Simulation summary

missing O atom near the interface of amorphous HfO2 with amorphous In2O3, 5.4 Å into the amorphous HfO2 from interface 1, total charge +1, reaction: H in the O vacancy → the vacancy + H on a nearby anion; HSE06 + transition-state theory with a kT/h prefactor (remark: one path at one site in one model; an end point may not be fully relaxed; the products have a lower arrangement; not checked against measurements); log10 of the backward rate constant in s⁻¹, including ZPE correction, at 125 °C: 9.5; log10 of the backward rate constant in s⁻¹, including ZPE correction, at 400 °C: 11.1
Si(001)/SiO2 interface, model 2, Si dangling bond (backed by three Si, a centre of the Pb family) near the interface, 1.2 Å into the Si from interface 2, total charge 0, reaction: Si-H + H′2 → Si-H′ + HH′; HISS + transition-state theory with a kT/h prefactor (remark: one path at one site in one model; the same calculation in HSE06 missed its lab check); log10 of the backward rate constant in s⁻¹, including ZPE correction, at 125 °C: -20.8; log10 of the backward rate constant in s⁻¹, including ZPE correction, at 400 °C: -6.8